First-principles data

r²SCAN predicts that ZnCaTeO5 in C2/c has a number of 3d electrons per zinc atom in filled states of 9.9, an occupied Zn 3d band center relative to the valence band maximum of -3.94 eV, a number of 5s electrons per tellurium atom in filled states of 0.7, an occupied Te 5s band center relative to the valence band maximum of -9.61 eV, a number of 5p electrons per tellurium atom in filled states of 1.2 and an occupied Te 5p band center relative to the valence band maximum of -5.48 eV. r²SCAN gives CaGa2P2 in P63/mmc a V_zz at the Ca nucleus of 0.27 ×10²¹ V/m², a Ca-site field-gradient asymmetry parameter of 0.00, an unsigned quadrupole coupling constant (QCC) of Ca of 0.265 MHz, a highest ν_NQR(Ca) of 0.057 MHz, a V_zz at the Ga nucleus of -6.25 ×10²¹ V/m² and a Ga-site field-gradient asymmetry parameter of 0.00. r²SCAN gives the Sr-Ru-Pt-In compound Sr2RuPtIn4 in Amm2 a D(E_F) of 0.56 per eV per atom. r²SCAN gives the manganese palladium telluride Mn3Pd12Te in P4/mmm a density of states at the Fermi level with spin-orbit coupling of 0.68 per eV per atom. r2SCAN+U+rVV10 predicts that Na4NiI6F in Cm has a number of 3d electrons per nickel atom in filled states of 8.4, an occupied Ni 3d band center relative to the valence band maximum of -3.70 eV, a number of 5p electrons per iodine atom in filled states of 5.5, an occupied I 5p band center relative to the valence band maximum of -1.49 eV, a number of 2p electrons per fluorine atom in filled states of 5.8 and an occupied F 2p band center relative to the valence band maximum of -3.38 eV. r²SCAN gives the Ta-Al compound Ta5Al3 in Cmmm a reflectance at a wavelength of 450 nm of 51 %, a reflectance at a wavelength of 550 nm of 55 %, a reflectance at a wavelength of 633 nm of 56 % and a reflectance at a wavelength of 650 nm of 56 %. r2SCAN+rVV10 predicts that Sn2GeS4 in Cm has an average volume of tin atoms by Bader partitioning of 25.4 Å3, an average volume of germanium atoms by Bader partitioning of 12.8 Å3 and an average volume of sulfur atoms by Bader partitioning of 30.2 Å3. r2SCAN+rVV10 gives 121Sb Mössbauer spectroscopy of Cs5Sb2Br2 in Cmce an antimony isomer shift referenced to InSb of -0.08 mm/s, an eQV_zz(Sb) of 16.02 mm/s, a V_zz at the Sb nucleus of -36.5 ×10²¹ V/m² and a Sb-site field-gradient asymmetry parameter of 0.49. r²SCAN predicts that the Ti-Au-Al compound Ti2AuAl in P4/mmm has a D(E_F) of 0.52 per eV per atom. HSE06 gives ScGeTe4 in Cmc21 a calculated band gap E_g of 0.0 eV. r2SCAN+U predicts that the copper magnesium vanadium oxide CuMgV2O7 in P2/c has a mean atoms-in-molecules (AIM) charge on Cu of 1.30 e, a mean atoms-in-molecules (AIM) charge on Mg of 1.78 e, a mean atoms-in-molecules (AIM) charge on V of 2.32 e and a mean atoms-in-molecules (AIM) charge on O of -1.10 e. r2SCAN+rVV10 gives C12H12N4O3 in P-1 a volume per atom of 9 Å^3/atom. r²SCAN predicts that Ag3Cl2F in I4/mmm has a volume per atom of 19 Å^3/atom. r²SCAN predicts that the Zn-In compound Zn5In in C2/m has an ε_1 at 633 nm of -21 and an imaginary part of the relative permittivity at 633 nm of 31. r2SCAN+rVV10 shifted to the HSE06 gap gives C6H8N2O2S2 in P21/c an index of refraction at 3° to the a-axis for a wavelength of 589 nm of 1.71, a n (λ = 589 nm, E nearly ⊥ ab) of 1.86 and a refractive index at 589 nm for light polarized along b of 1.95. HSE06 gives Be2LiPH2 in P21/m a calculated band gap E_g of 3.8 eV.